## copper germanium selenide (space group No. 8)
SOGGA11 results
electronic DOS in a window of about ±0.4 eV centered on the Fermi energy: 0.395 states/eV per atom

## Ni<sub>4</sub>Cu<sub>5</sub>In<sub>3</sub> (space group No. 156)
HSE06 results
electronic DOS in a window of about ±0.4 eV centered on the Fermi energy: 0.333 states/eV per atom

## Fe13Ir3 (space group P4/mmm)
HSE06 results
electronic DOS in a window of about ±0.4 eV centered on the Fermi energy: 0.382 states/eV per atom
spin polarization ratio near the Fermi energy: -47.21 %
max. atomic spin moment m<sub>s</sub>: 3.214 Bohr magnetons

## V2Sn3Se10 (space group P-3m1), at 2 GPa
r2SCAN+D3(BJ) results
electronic DOS in a window of about ±0.4 eV centered on the Fermi energy: 0.386 states/eV per atom
spin polarization ratio near the Fermi energy: 73.02 %
max. atomic spin moment m<sub>s</sub>: 1.584 Bohr magnetons

## Sn<sub>4</sub>S<sub>5</sub>Se<sub>2</sub>Te (space group No. 156), -2.25% uniaxial strain along [11-20], other dimensions held
LDA results
electronic DOS in a window of about ±0.4 eV centered on the Fermi energy: 0.162 states/eV per atom

## RbLiIrCl<sub>6</sub> (space group No. 162)
TASK results
electronic DOS in a window of about ±0.4 eV centered on the Fermi energy: 0.343 states/eV per atom

## Hf3TiS4Se4 (space group P-3m1)
vdW-DF-cx results
electronic DOS in a window of about ±0.4 eV centered on the Fermi energy: 0.167 states/eV per atom

## ScZr<sub>3</sub>Co<sub>8</sub> (space group No. 160)
HSE06 results
remark: doubtful: a missing or small moment may come from starting with too little spin, or none
electronic DOS in a window of about ±0.4 eV centered on the Fermi energy: 0.792 states/eV per atom

## W<sub>6</sub>Fe<sub>7</sub> mu phase
HSE06 results
electronic DOS in a window of about ±0.4 eV centered on the Fermi energy: 0.499 states/eV per atom
spin polarization ratio near the Fermi energy: 0.92 %
max. atomic spin moment m<sub>s</sub>: 3.003 Bohr magnetons

## Pd8HgGe2 (space group C2/m)
HSE06 results
electronic DOS in a window of about ±0.4 eV centered on the Fermi energy: 0.286 states/eV per atom

## V5Ge3 (space group P63/mcm), +1.5% biaxial strain in the (0001) plane
PBEsol results
electronic DOS in a window of about ±0.4 eV centered on the Fermi energy: 1.011 states/eV per atom
spin polarization ratio near the Fermi energy: 1.75 %
max. atomic spin moment m<sub>s</sub>: 0.234 Bohr magnetons
energy relative to the unstrained structure: 8.222 meV per atom
average of the two in-plane principal stresses (tension taken as positive): 6.166 GPa

## Hf3NbS8 (space group R-3m)
r2SCAN+SOC results
electronic DOS in a window of about ±0.4 eV centered on the Fermi energy: 0.309 states/eV per atom

## CoPt<sub>2</sub>Ni<sub>3</sub>Si<sub>6</sub> (space group No. 99)
LDA results
electronic DOS in a window of about ±0.4 eV centered on the Fermi energy: 0.292 states/eV per atom

## copper thiochromite (space group No. 141), +2% biaxial strain in the (001) plane
optB88-vdW results
electronic DOS in a window of about ±0.4 eV centered on the Fermi energy: 0.423 states/eV per atom
spin polarization ratio near the Fermi energy: 79.28 %
max. atomic spin moment m<sub>s</sub>: 2.762 Bohr magnetons

## Sr3Ag2Zn2P4 (space group P-3m1), -2.4% biaxial strain in the (10-10) plane
vdW-DF-cx results
electronic DOS in a window of about ±0.4 eV centered on the Fermi energy: 0.069 states/eV per atom

## LaLuP<sub>2</sub> (space group No. 166)
TM results
electronic DOS in a window of about ±0.4 eV centered on the Fermi energy: 0.136 states/eV per atom

## FeGa2S4 (space group P-3m1), spins ferromagnetic
rev-vdW-DF2 results
electronic DOS in a window of about ±0.4 eV centered on the Fermi energy: 0.560 states/eV per atom
spin polarization ratio near the Fermi energy: -57.09 %
max. atomic spin moment m<sub>s</sub>: 3.251 Bohr magnetons

## CdSn<sub>2</sub>Se<sub>2</sub>Te (space group No. 69)
PBEsol results
electronic DOS in a window of about ±0.4 eV centered on the Fermi energy: 0.226 states/eV per atom

## Mo<sub>2</sub>Re<sub>2</sub>S<sub>5</sub>TeSe<sub>2</sub> (space group No. 6), +1.5% uniaxial strain along [100], other dimensions held
LDA results
electronic DOS in a window of about ±0.4 eV centered on the Fermi energy: 0.439 states/eV per atom

## Sc<sub>2</sub>Co<sub>9</sub>Ga (space group No. 123)
HISS results
electronic DOS in a window of about ±0.4 eV centered on the Fermi energy: 0.165 states/eV per atom
spin polarization ratio near the Fermi energy: 77.12 %
max. atomic spin moment m<sub>s</sub>: 2.264 Bohr magnetons

## Sc<sub>3</sub>Ti<sub>5</sub>P<sub>8</sub> (space group No. 166)
AM05 results
electronic DOS in a window of about ±0.4 eV centered on the Fermi energy: 0.527 states/eV per atom

## Pb<sub>3</sub>MgHg<sub>2</sub>Te<sub>6</sub> (space group No. 65), at 8 GPa
HSE06 results
electronic DOS in a window of about ±0.4 eV centered on the Fermi energy: 0.211 states/eV per atom

## C<sub>18</sub>H<sub>12</sub>AgS<sub>12</sub> (space group No. 2)
r2SCAN+SOC results
electronic DOS in a window of about ±0.4 eV centered on the Fermi energy: 0.132 states/eV per atom

## TiAl2 (space group I41/amd), -0.75% biaxial strain in the (001) plane
r2SCAN results
electronic DOS in a window of about ±0.4 eV centered on the Fermi energy: 0.417 states/eV per atom
energy relative to the unstrained structure: 1.615 meV per atom
average of the two in-plane principal stresses (tension taken as positive): -1.965 GPa